DFT results

cubic Pt7Cu [Fm-3m]
functional: BLYP
mean density of states in a window of roughly ±0.4 eV centred on EF: 1.178 states/eV per atom